When Ag2MgSiS4 (space group I-4) is calculated with r²SCAN, the electrons per atom (filled shells, Ag 4d) is 9.9, the band centre from the valence band top (filled shells, Ag 4d) is -2.81 eV, the electrons per atom (filled shells, Si 3p) is 2.2, the electrons per atom (filled shells, S 3p) is 5.0 and the band centre from the valence band top (filled shells, S 3p) is -2.97 eV. We ran r²SCAN on ScNi2 (space group Fd-3m) and found that its nearest neighbours (Ni–Ni) is 2.42 Å and its nearest neighbours (Sc–Ni) is 2.84 Å. When Cs4TlCl6 (space group R-3) is calculated with r2SCAN+rVV10, the electrons per atom (filled shells, Cs 5p) is 6.0, the band centre from the valence band top (filled shells, Cs 5p) is -7.17 eV, the electrons per atom (filled shells, Tl 6s) is 1.5, the band centre from the valence band top (filled shells, Tl 6s) is -4.46 eV, the electrons per atom (filled shells, Tl 6p) is 1.1 and the electrons per atom (filled shells, Cl 3p) is 5.7. When ZrTi2Rh3 (space group P4/mmm) is calculated with r²SCAN, the magnetisation is 0.022 T and the spin polarisation at Fermi level is -4 %. We ran r²SCAN on Y6AuSe3S2 (space group C2/m) and found that its interband ε2 (3 eV) is 3.9 and its interband ε2 (5 eV) is 4.7. We ran r²SCAN on Ti2RuS4 (space group C2/m) and found that its mean interband ε2 from 800 to 2500 nm is 28. When Cr4Mn5Al (space group P4/mmm) is calculated with r²SCAN, the interband ε2 (0.5 eV) is 57, the interband ε2 (0.75 eV) is 22, the interband ε2 (1 eV) is 16, the interband ε2 (1.25 eV) is 15, the interband ε2 (1.5 eV) is 16 and the interband ε2 (2 eV) is 13. We ran r²SCAN on SrNiPdZn (space group R3m) and found that its interband ε2 (0.5 eV) is 58, its interband ε2 (0.75 eV) is 14, its interband ε2 (1 eV) is 14, its interband ε2 (1.25 eV) is 13, its interband ε2 (1.5 eV) is 14 and its interband ε2 (2 eV) is 13. When CsICl4 (space group C2/c) is calculated with r2SCAN+rVV10 shifted to the HSE06 gap, the refractive index at long wavelengths is 2.01, the electronic permittivity is 4.05, the refractive index at 589 nm is 2.11, the birefringence at long wavelengths is 0.294, the birefringence at 589 nm is 0.347 and the Abbe number is 13. When 193Ir Mössbauer spectroscopy of VRhIr2 (space group Ama2) is calculated with r²SCAN, the mean isomer shift against Ir metal is 0.89 mm/s. We ran r²SCAN on TiGaSb (space group P4/nmm) and found that its quadrupole coupling size (Ga) is 4.44 MHz, its highest NQR line (Ga) is 2.22 MHz, its field gradient Vzz (Sb) is 16.8 ×10²¹ V/m², its field gradient's asymmetry (Sb) is 0.00, its quadrupole coupling size (Sb) is 220 MHz and its highest NQR line (Sb) is 66.1 MHz. When CaLaRu2Si4 (space group Pm) is calculated with r²SCAN, the resistivity times mean free path along worst axis is 55.4 ×10⁻¹⁶ Ω m². We ran r²SCAN on VCuSb (space group P4/nmm) and found that its net moment is 0.00 μB/atom. We ran r²SCAN on Mg4AgAu15 (space group P4/mmm) and found that its energy of formation is -0.33 eV/atom. We ran r²SCAN on Cs2BaAs2O6 (space group C2/m) and found that its energy above hull is 41 meV/atom, its cohesive energy is 4.38 eV/atom and its density is 4.64 g/cm³. We ran r2SCAN+rVV10 shifted to the HSE06 gap on Tl2PbI2Cl2 (space group I4/mmm) and found that its onset of direct absorption at 1 per μm is 2.99 eV, its theoretical onset above band gap is 0.01 eV, its onset of direct absorption at 10 per μm is 3.58 eV, its direct absorption at 589 nm is 0.00 per μm and its efficiency of an ideal solar cell 0.5 μm thick by direct absorption is 4.7 %.